TASK predicts that cubic LiYAuAl (space group F$\bar{4}$3m, No. 216) has an electron effective mass of 0.53 electron masses.